HfSeTe (space group I2₁2₁2₁, no. 24) / GW (G₀W₀@PBEsol) / calculated VBM–CBM gap 2.37 eV
Ti₂ZnGa (space group P4/mmm, no. 123) / DFT (PBEsol) / wavenumber of the lowest-lying optical phonon at the Brillouin zone centre (negative if imaginary) 155.2 cm⁻¹